Computed values

Calculations on monoclinic CuTa3O8 (space group P2_1/c, No. 14) with HSE yield a theoretical Eg (direct) of 2.93 eV.